Calculated properties

At the rev-vdW-DF2 level, cyclo[C(CHC)CHCHCHCHCH]_ad + O_ad → cyclo[C(CC)CHCHCHCHCH]_ad + OH_ad on the (111) surface of Mo (remark: this method missed its lab check) shows an activation barrier from the separately adsorbed reactants of 1.55 eV.

According to optB88-vdW//rev-vdW-DF2, C$_2$H$_2$* + O* → CHC* + OH* on Rh(211) (remark: the same calculation in rev-vdW-DF2 missed its lab check) has an activation barrier from the separately adsorbed reactants of 1.30 eV.

At the RPBE//rev-vdW-DF2 level, the reaction Ir(CH2CHCH2)(CO)3* + O* → Ir(CH2CHCH)(CO)3* + OH* on Ir(111) (remark: a bond is so stretched that an adsorbate may be little more than its pieces; a ligand is bound by another atom than usual) shows an activation barrier from the separately adsorbed reactants of 1.72 eV.

At the optB88-vdW//rev-vdW-DF2 level, the reaction Ru(Me-amd)* + O* → Ru* + CH3NC(CH3)(O)NCH3* on Ru(0001) (Me-amd: N,N'-dimethylacetamidinate) (remark: the same calculation in rev-vdW-DF2 missed its lab check; the saddle is only one stage's, and another may be higher; DFT didn't follow the whole path) shows an activation barrier from the separately adsorbed reactants of 2.47 eV.

According to rev-vdW-DF2, the reaction TiCl4* + H* → TiCl3* + HCl* on Si/Ti-terminated C54-TiSi2(131) (axes a < b < c) (remark: this method missed its lab check; only an estimate, as no saddle converged; a reactant or product has no intact minimum) has an activation barrier from the separately adsorbed reactants of 1.16 eV.